Simulation summary

With PW6B95-D3(BJ)//ωB97X-D3(BJ) (ωB97X-V for some structures), we obtain for the product complex of the gas-phase oxygen transfer Ru(cymene) + N2O → RuO(cymene) + N2 (triplet; cymene: p-cymene) (remark: not checked against measurements) an enthalpy relative to the separated reactants at 298 K of -299.3 kJ mol⁻¹.

With r²SCAN-D4//ωB97X-D3(BJ), we obtain for the product complex of the gas-phase ligand exchange SiH(N(CH3)2)3 + Al(CH3)3 → SiH(CH3)(N(CH3)2)2 + Al(N(CH3)2)(CH3)2 (in the singlet electronic state) (remark: not checked against measurements) an enthalpy relative to the separated reactants at 298 K of -114.7 kJ mol⁻¹.

With PW6B95-D3(BJ)//ωB97X-D3(BJ), we obtain for the encounter complex in the gas-phase protolytic reaction of Zr(OH)3Cl with H2O yielding Zr(OH)4 and HCl (in the singlet electronic state) (remark: not checked against measurements) an enthalpy relative to the separated reactants at 298 K of -49.3 kJ mol⁻¹.

With PBE0-D3(BJ)//ωB97X-D3(BJ), we obtain for the RC for the gas-phase protolysis ZnCl2 + (CH3)3CNH2 → Zn((CH3)3CNH)Cl + HCl (in the singlet electronic state) (remark: not checked against measurements) an enthalpy relative to the separated reactants at 298 K of -112.2 kJ mol⁻¹.

With PW6B95-D3(BJ)//ωB97X-D3(BJ), we obtain for the reactant complex of the gas-phase protolysis WCl4F + HF → WCl3F2 + HCl (doublet) (remark: not checked against measurements; strong spin-orbit coupling is left out) an enthalpy relative to the separated reactants at 298 K of -25.1 kJ mol⁻¹.

Calculations on the RhCl(PF3)···HBr precursor complex on the gas-phase oxidative-addition pathway to RhHBrCl(PF3) (triplet state) with PW6B95-D3(BJ)//ωB97X-D3(BJ) (remark: not checked against measurements) yield an enthalpy relative to the separated reactants at 298 K of -48.8 kJ mol⁻¹.

With ωB97M-V//ωB97X-D3(BJ), we obtain for the reactant complex of the gas-phase reaction Mo(cyclo[CH2CHCHCHCHCHCH])(CO)2 + Si(CH3)(OSiH3)3 → Mo(cyclo[CH2CHCHCHCHCHCH])(Si(OSiH3)3)(CH3)(CO)2 (singlet; second reactant: a molecular model of a methyl; surface modeled: a low-k organosilicate) (remark: not checked against measurements) an enthalpy relative to the separated reactants at 298 K of -123.7 kJ mol⁻¹.

Calculations on the product complex of the gas-phase ligand exchange Cu(dmap)2 + AlH(CH3)2 → CuH(dmap) + Al(dmap)(CH3)2 (doublet; dmap: 1-dimethylamino-2-propoxide) with PW6B95-D3(BJ)//ωB97X-D3(BJ) (remark: not checked against measurements) yield an enthalpy relative to the separated reactants at 298 K of -257.6 kJ mol⁻¹.

With r²SCAN-D4//ωB97X-D3(BJ), we obtain for the product complex of the gas-phase abstraction MoH2Cp2 + F → MoHCp2 + HF (doublet) (remark: not checked against measurements) an enthalpy relative to the separated reactants at 298 K of -317.3 kJ mol⁻¹.

Calculations on the product complex of the gas-phase ligand exchange MoOF4 + Al(N(CH3)2)3 → MoO(N(CH3)2)F3 + Al(N(CH3)2)2F (in the singlet electronic state) with ωB97M-V//ωB97X-D3(BJ) (remark: not checked against measurements) yield an enthalpy relative to the separated reactants at 298 K of -223.6 kJ mol⁻¹.

Calculations on a ligand-transfer intermediate in the gas-phase reaction PtHCl(CO)2 + SiH4 → PtH2(CO)2 + SiH3Cl (S = 0, its only reacting bonds being the original Pt–Cl and the newly formed Pt–H) with ωB97M-V//ωB97X-D3(BJ) (remark: not checked against measurements) yield an enthalpy relative to the separated reactants at 298 K of -7.7 kJ mol⁻¹.

With r²SCAN-D4//ωB97X-D3(BJ), we obtain for the reactant complex of the gas-phase ligand exchange Ni(tmeda)Cl2 + AlI3 → Ni(tmeda)ClI + AlClI2 (triplet; tmeda: tetramethylethylenediamine) (remark: not checked against measurements) an enthalpy relative to the separated reactants at 298 K of -119.4 kJ mol⁻¹.

Calculations on the reactant complex of the gas-phase ligand exchange Cu(dmap)2 + Al(CH3)3 → Cu(dmap)(CH3) + Al(dmap)(CH3)2 (doublet; dmap: 1-dimethylamino-2-propoxide) with PBE0-D3(BJ)//ωB97X-D3(BJ) (remark: not checked against measurements) yield an enthalpy relative to the separated reactants at 298 K of -148.1 kJ mol⁻¹.

Calculations on the product complex of the gas-phase ligand exchange Cu(acac)2 + Al(C2H5)3 → Cu(C2H5)(acac) + Al(C2H5)2(acac) (doublet; acac: acetylacetonate) with PW6B95-D3(BJ)//ωB97X-D3(BJ) (remark: not checked against measurements) yield an enthalpy relative to the separated reactants at 298 K of -153.0 kJ mol⁻¹.

Calculations on the product adduct in the gas-phase ligand-exchange reaction of Co(CH2CHCH2)(CO)3 with SiCl4 to give CoCl(CO)3 and SiCl3CH2CHCH2 (in the singlet electronic state) with PBE0-D3(BJ)//ωB97X-D3(BJ) (ωB97X-V for some structures) (remark: not checked against measurements) yield an enthalpy relative to the separated reactants at 298 K of 1.7 kJ mol⁻¹.

With PW6B95-D3(BJ)//ωB97X-D3(BJ), we obtain for the product adduct in the gas-phase ligand-exchange reaction of Nb(CH3)3Cl2 with BH3 to give NbH(CH3)2Cl2 and BH2CH3 (in the singlet electronic state) (remark: not checked against measurements) an enthalpy relative to the separated reactants at 298 K of -158.3 kJ mol⁻¹.

Calculations on the reactant complex of the gas-phase protolysis Ta(NH2)Br4 + NH3 → Ta(NH2)2Br3 + HBr (singlet) with PW6B95-D3(BJ)//ωB97X-D3(BJ) (remark: not checked against measurements) yield an enthalpy relative to the separated reactants at 298 K of -93.0 kJ mol⁻¹.

With PBE0-D3(BJ)//ωB97X-D3(BJ), we obtain for the product complex of the gas-phase protolysis Rh(acac)(cod) + (CH3)3CNH2 → Rh((CH3)3CNH)(cod) + Hacac (singlet; Hacac: acetylacetone (enol), acac: acetylacetonate, cod: 1,5-cyclooctadiene) (remark: not checked against measurements) an enthalpy relative to the separated reactants at 298 K of 100.9 kJ mol⁻¹.

With ωB97M-V//ωB97X-D3(BJ) (ωB97X-V for some structures), we obtain for a ligand-transfer intermediate in the gas-phase reaction MoHCl4 + BH3 → MoH2Cl3 + BH2Cl (doublet, with both the old and the new bonds, off the path) (remark: not checked against measurements) an enthalpy relative to the separated reactants at 298 K of -86.4 kJ mol⁻¹.

With PBE0-D3(BJ)//ωB97X-D3(BJ), we obtain for the pre-reaction adduct of MoO2Br2 and Si(NH2)(OSiH3)3 on the gas-phase pathway to MoO(OSi(OSiH3)3)(NH2)Br2 (singlet; second reactant: a molecular model of an amino group on oxide; surface modeled: silicon oxynitride) (remark: not checked against measurements) an enthalpy relative to the separated reactants at 298 K of -76.8 kJ mol⁻¹.

Calculations on an intermediate of the gas-phase ligand exchange Hf(N(CH3)2)4 + SiH2Cl2 → Hf(N(CH3)2)3Cl + SiH2ClN(CH3)2 (spin singlet, original and newly formed bonds coexisting) with PBE0-D3(BJ)//ωB97X-D3(BJ) (remark: not checked against measurements) yield an enthalpy relative to the separated reactants at 298 K of -55.6 kJ mol⁻¹.

Calculations on the initial complex formed by NiCl2 and Si2Cl6 en route to Ni(SiCl3)Cl and SiCl4 via gas-phase silylation (triplet state) with PBE0-D3(BJ)//ωB97X-D3(BJ) (remark: not checked against measurements) yield an enthalpy relative to the separated reactants at 298 K of -38.1 kJ mol⁻¹.

Calculations on the encounter complex for gas-phase conversion of SnCl2 and Al(C2H5)3 into Sn(C2H5)Cl and Al(C2H5)2Cl by ligand exchange (in the singlet electronic state) with ωB97M-V//ωB97X-D3(BJ) (remark: not checked against measurements) yield an enthalpy relative to the separated reactants at 298 K of -57.6 kJ mol⁻¹.

With ωB97M-V//ωB97X-D3(BJ), we obtain for the product adduct in the gas-phase ligand-exchange reaction of SiCl2(CH3)2 with Al(CH3)3 to give SiCl(CH3)3 and Al(CH3)2Cl (in the singlet electronic state) (remark: not checked against measurements) an enthalpy relative to the separated reactants at 298 K of -121.9 kJ mol⁻¹.

Calculations on the pre-reaction complex of the gas-phase insertion MoBr4 + SiCl2 → Mo(SiBrCl2)Br3 (triplet state) with r²SCAN-D4//ωB97X-D3(BJ) (remark: not checked against measurements) yield an enthalpy relative to the separated reactants at 298 K of -29.6 kJ mol⁻¹.

With PW6B95-D3(BJ)//ωB97X-D3(BJ), we obtain for the reactant complex of the gas-phase reaction MoH2Cp2 + Si(OOH)(OSiH3)3 → MoH(OOSi(OSiH3)3)Cp2 + H2 (singlet; second reactant: a molecular model of a hydroperoxide; surface modeled: silica) (remark: not checked against measurements) an enthalpy relative to the separated reactants at 298 K of -55.1 kJ mol⁻¹.

Calculations on the product complex of the gas-phase ligand exchange RuCl4 + Zn(C2H5)2 → Ru(C2H5)Cl3 + Zn(C2H5)Cl (singlet) with r²SCAN-D4//ωB97X-D3(BJ) (remark: not checked against measurements; a ground state's spin is unsure) yield an enthalpy relative to the separated reactants at 298 K of -215.4 kJ mol⁻¹.

With PBE0-D3(BJ)//ωB97X-D3(BJ), we obtain for the reactant complex of the gas-phase abstraction Rh(EtCp)(cod) + H → Rh(cyclo[C(CHCH3)CHCHCHCH])(cod) + H2 (doublet; cod: 1,5-cyclooctadiene) (remark: not checked against measurements) an enthalpy relative to the separated reactants at 298 K of -73.3 kJ mol⁻¹.

Calculations on the reactant complex of the gas-phase ligand exchange Sc(MeCp)3 + AlCl3 → Sc(MeCp)2Cl + Al(MeCp)Cl2 (in the singlet electronic state) with ωB97M-V//ωB97X-D3(BJ) (remark: not checked against measurements) yield an enthalpy relative to the separated reactants at 298 K of -123.3 kJ mol⁻¹.

Calculations on the reactant complex of the gas-phase ligand exchange SiH2(CH2CH3)(N(CH3)2) + Zn(C2H5)2 → SiH(CH2CH3)2(N(CH3)2) + ZnH(C2H5) (singlet) with PBE0-D3(BJ)//ωB97X-D3(BJ) (remark: not checked against measurements) yield an enthalpy relative to the separated reactants at 298 K of -27.3 kJ mol⁻¹.

With ωB97M-V//ωB97X-D3(BJ), we obtain for the product adduct in the gas-phase ligand-exchange reaction of MoO(CH3)Cl3 with Al(CH3)3 to give MoO(CH3)2Cl2 and Al(CH3)2Cl (in the singlet electronic state) (remark: not checked against measurements) an enthalpy relative to the separated reactants at 298 K of -134.1 kJ mol⁻¹.

With ωB97M-V//ωB97X-D3(BJ), we obtain for the reactant complex of the gas-phase oxidative addition MoHCp(CO)2 + HI → MoH2CpI(CO)2 (in the singlet electronic state) (remark: not checked against measurements) an enthalpy relative to the separated reactants at 298 K of -78.5 kJ mol⁻¹.